Simulation summary

- cubic silicon carbide [F-43m], In_Si at the (111) intrinsic stacking fault, -1 charge state, referenced to the corresponding bulk site on the energetically favored side of the polar fault: PBEsol on rescaled r²SCAN geometries (VASP) (remark: not checked against measurements; uncertain by about 0.01 eV from the potential step across the fault) relative energy of the site with local hexagonal stacking 0.3 Å from the fault midplane on the cation-face side 0.057 eV, site energy at 2.2 Å from the fault center toward the anion face (hexagonal stacking) -0.038 eV
- cubic gallium(III) arsenide [F-43m], Si_Ga at the (111) intrinsic stacking fault, +1 charge state, referenced to the corresponding bulk site on the energetically favored side of the polar fault: HSE06 on r²SCAN geometries (VASP) (remark: not checked against measurements; uncertain by about 0.005 eV from the potential step across the fault) relative energy of the site with local hexagonal stacking 0.4 Å from the fault midplane on the cation-face side -0.004 eV, site energy at 2.9 Å from the fault center toward the anion face (hexagonal stacking) 0.013 eV, E_site at d = 3.7 Å from the fault center (cation-face side, cubic layer) -0.013 eV